{"formula": "CuRu4", "sg": "No. 164", "xc": "r²SCAN", "net spin moment [μB per atom]": 0.00}
{"formula": "Ag3Cs9I6Sb2", "sg": "No. 166", "xc": "r²SCAN+rVV10", "net spin moment [μB per atom]": 0.00}